VAu2 (Immm) was studied in vdW-DF-cx (remark: doubtful: it includes the strain energy of another functional's geometry), where its enthalpy of formation equals 0.03 eV atom⁻¹.

hexagonal SrAuBi (P63mc, hexagonal) was studied in N12-SX, where its calculated band gap equals 0.00 eV.

Within DFT-HSE06, monoclinic Th2SnPbS6 (Pm, monoclinic) (superlattice with 1/1 periodicity) is found to have a volumetric mass density of 6.437 g/cm3, a ⟨dNN⟩ of 2.771 Å, an a of 8.073 Å, a b of 3.997 Å, a cell length c of 8.536 Å and a β angle of the conventional unit cell of 113.1 degrees.

Within DFT-r2SCAN, monoclinic Pb3SnSeSTe2 (Cm, monoclinic) (superlattice with 1/1 periodicity) is found to have an enthalpy of formation of -0.51 eV atom⁻¹.